Calculated properties

* Cu5As2 (Ibam), r²SCAN geometry, c < a < b setting: HSE06 Fermi velocity averaged over the Fermi surface 7.77 ×10⁵ m/s
* L12 ScPt3 (Pm-3m), r2SCAN structure: HSE06 Fermi velocity averaged over the Fermi surface 5.91 ×10⁵ m/s
* Ni9Ti2Zr (R-3m), r2SCAN-relaxed structure: LAK Fermi velocity averaged over the Fermi surface 3.74 ×10⁵ m/s
* OsYB4 (Pbam), r²SCAN geometry, c < a < b setting: LAK Fermi velocity averaged over the Fermi surface 5.28 ×10⁵ m/s
* Zr2Mg (R-3m), r2SCAN-relaxed structure: r²SCAN+SOC Fermi velocity averaged over the Fermi surface 4.99 ×10⁵ m/s
* Ga5Ta6 (P63/mmc), r2SCAN-relaxed structure: r²SCAN Fermi velocity averaged over the Fermi surface 3.66 ×10⁵ m/s
* Cd3Y (Cmcm), r²SCAN geometry, c < a < b setting: r²SCAN+SOC Fermi velocity averaged over the Fermi surface 6.88 ×10⁵ m/s
* Cu2YLiP2 (P-3m1), r2SCAN-relaxed structure: r²SCAN+SOC Fermi velocity averaged over the Fermi surface 6.28 ×10⁵ m/s
* Lu2Zn17 (R-3m), r2SCAN structure: LAK Fermi velocity averaged over the Fermi surface 8.00 ×10⁵ m/s
* InHfCu2 (Fm-3m), r2SCAN-relaxed structure: LAK Fermi velocity averaged over the Fermi surface 8.17 ×10⁵ m/s
* Ni4HfP2 (P42/mnm), r2SCAN-relaxed structure: PBEsol Fermi velocity averaged over the Fermi surface 2.70 ×10⁵ m/s
* SnNi2Zr2 (P42/mnm), r2SCAN-relaxed structure: r²SCAN+SOC Fermi velocity averaged over the Fermi surface 2.91 ×10⁵ m/s
* Y5Pt3 (P63/mcm), r2SCAN structure: PBEsol Fermi velocity averaged over the Fermi surface 2.55 ×10⁵ m/s
* Cu3Ba2P4 (Ibam), r²SCAN geometry, c < a < b setting: LAK Fermi velocity averaged over the Fermi surface 4.90 ×10⁵ m/s
* Pd2Zr (I4/mmm), r2SCAN-relaxed structure: LAK (remark: the lattice has imaginary phonons at 295 K in one or more functionals) Fermi velocity averaged over the Fermi surface 5.16 ×10⁵ m/s
* PdCa3 (Pnma), r²SCAN geometry, c < a < b setting: PBEsol Fermi velocity averaged over the Fermi surface 3.81 ×10⁵ m/s
* OsLuB2 (Pnma), after r2SCAN structural relaxation, unit cell with b < a < c: PBEsol Fermi velocity averaged over the Fermi surface 2.34 ×10⁵ m/s
* LiLaSn2 (Cmcm), r2SCAN structure, axes c < a < b: r²SCAN Fermi velocity averaged over the Fermi surface 6.87 ×10⁵ m/s
* OsLaGe3 (I4mm), r2SCAN-relaxed structure: LAK Fermi velocity averaged over the Fermi surface 5.78 ×10⁵ m/s
* Sr3Ge2N2 (P21/m), after r2SCAN structural relaxation, unit cell with b < a < c: r²SCAN+SOC Fermi velocity averaged over the Fermi surface 5.47 ×10⁵ m/s
* Nb4N5 (I4/m), r2SCAN-relaxed structure: HSE06 Fermi velocity averaged over the Fermi surface 9.27 ×10⁵ m/s
* NiAs-type PtSb, r2SCAN-relaxed structure: r²SCAN+SOC Fermi velocity averaged over the Fermi surface 8.73 ×10⁵ m/s
* Sn3PtBa (I4mm), r2SCAN-relaxed structure: LAK Fermi velocity averaged over the Fermi surface 7.93 ×10⁵ m/s
* NbNiGe (Pnma), r2SCAN structure, axes b < a < c: LAK Fermi velocity averaged over the Fermi surface 2.77 ×10⁵ m/s
* RhSc3C4 (Immm), r2SCAN-relaxed structure, a < b < c: r²SCAN+SOC (remark: the lattice has imaginary phonons at 295 K in one or more functionals) Fermi velocity averaged over the Fermi surface 4.51 ×10⁵ m/s
* C14 Laves phase Na2Ba (P63/mmc), r2SCAN structure: PBEsol (remark: a lower, magnetic state may exist) Fermi velocity averaged over the Fermi surface 3.33 ×10⁵ m/s
* Ni4YP2 (P42/mnm), r2SCAN-relaxed structure: PBEsol Fermi velocity averaged over the Fermi surface 2.38 ×10⁵ m/s
* La4C5Cl2 (C2/m), crystal structure from r²SCAN, cell edges b, c, a in order of increasing length: LAK Fermi velocity averaged over the Fermi surface 4.62 ×10⁵ m/s
* Tl2Mg5 (Ibam), r²SCAN geometry, c < a < b setting: r²SCAN+SOC Fermi velocity averaged over the Fermi surface 8.11 ×10⁵ m/s
* Cu4RbSe3 (P4/mmm), r2SCAN-relaxed structure: LAK Fermi velocity averaged over the Fermi surface 3.25 ×10⁵ m/s
* Ta2N (P-3m1), r2SCAN-relaxed structure: PBEsol Fermi velocity averaged over the Fermi surface 7.61 ×10⁵ m/s
* Sn3NiSr (I4mm), r2SCAN-relaxed structure: HSE06 Fermi velocity averaged over the Fermi surface 8.48 ×10⁵ m/s